First-principles data

RuCrP2 in Pmc2_1, (110) slab, thickness t = 8.1 Å | HSE06 | net magnetic moment: 0.83 μB per atom
TaV2N in C2/m, (001) slab, thickness t = 8.4 Å | AM05 | net magnetic moment: 0.26 μB per atom
W7Cr6 in R-3m, (10-11) surface, 4.1 Å film | HISS | net magnetic moment: 1.47 μB per atom
Ni4Au3 in I4/mmm, (100) surface, 4.1 Å film | vdW-DF2 | net magnetic moment: 0.41 μB per atom
CaCoO in P42/mmc | TM | net magnetic moment: 0.34 μB per atom
Ru5Ir6Co in Immm, (001) surface, 11.3 Å film | r2SCAN+rVV10 | net magnetic moment: 0.34 μB per atom
MnCoPtNi6 in Cm | LDA | net magnetic moment: 0.91 μB per atom
MnRuRhGe in F-43m | r2SCAN | net magnetic moment: 1.02 μB per atom
MnPt2Al4 in R-3m, (0001) slab, thickness t = 13.5 Å | PBEsol | net magnetic moment: 0.30 μB per atom
Ir2CoZn in P4mm, (110) slab, thickness t = 5.7 Å | r2SCAN | net magnetic moment: 0.55 μB per atom
manganese aluminum in P4/mmm, (101) slab, thickness t = 10.7 Å | PBEsol | net magnetic moment: 1.19 μB per atom
Ni6AlCu in C2/m | PBEsol (remark: doubtful: it relaxed to a cell whose proportions differ from the given one's by over 8%) | net magnetic moment: 0.24 μB per atom
Ti3MoCo2, (101) film, film thickness ~9 Å, {310}-oriented with respect to the parent cubic axes, Rh in place of the outermost Co | HSE06 | net magnetic moment: 0.25 μB per atom
WCo in R-3m, (11-20) slab, thickness t = 6.7 Å | r2SCAN | net magnetic moment: 0.70 μB per atom
V2CGe in R3m, (11-20) slab, thickness t = 7.4 Å | r2SCAN | net magnetic moment: 0.22 μB per atom
KMnVF6 in P312, (11-20) surface, 8.2 Å film | HSE06 | net magnetic moment: 0.78 μB per atom
MnFeGe in Pmmn, (010) slab, thickness t = 5.7 Å | LDA | net magnetic moment: 1.78 μB per atom
MgMnSi in P4/nmm | r2SCAN | net magnetic moment: 0.84 μB per atom
Cu2Ni4Pd in Cm | BEEF-vdW | net magnetic moment: 0.31 μB per atom
MoWVSnS8 in Cm | rVV10 | net magnetic moment: 0.09 μB per atom
VRhSb in F-43m | WC | net magnetic moment: 0.33 μB per atom
fcc nickel | r2SCAN | net magnetic moment: 0.73 μB per atom [experimental value: saturation moment per atom 0.606 μB (fcc, 0 K)]
LaCo2P2 in P4/nmm | SOGGA | net magnetic moment: 0.13 μB per atom [experimental value: LaCo2P2 (tetragonal, I4/mmm): saturation moment per atom 0.156 μB (magnetic measurement)]
EuZn2Sn2 in P4/nmm, (100) slab, thickness t = 4.5 Å | HISS | net magnetic moment: 1.44 μB per atom
SrRh2O6 in P-31m | PBEsol | net magnetic moment: 0.05 μB per atom
Mn2AlSi in I4/mmm, (100) slab, thickness t = 3.7 Å | SOGGA | net magnetic moment: 1.51 μB per atom
Ti3RuZn2, (101) film, film thickness ~9 Å, {310}-oriented with respect to the parent cubic axes, Hf in place of the outermost Ti | BEEF-vdW | net magnetic moment: 0.08 μB per atom
TiTa2Se4 in C2/m | BEEF-vdW | net magnetic moment: 0.19 μB per atom
V2CrCo in P4/mmm, (110) slab, thickness t = 8.1 Å | N12 | net magnetic moment: 0.08 μB per atom
iron pernitride in Pnnm | MS1 | net magnetic moment: 0.00 μB per atom
Co3Si in Cmcm, (010) surface, 3.7 Å film | BEEF-vdW (remark: doubtful) | net magnetic moment: 1.05 μB per atom
Cr2Pt6B, (111) film, ca. 14 Å thick, in the ordered crystal's own setting, outermost Cr sites occupied by Mo | r2SCAN | net magnetic moment: 0.70 μB per atom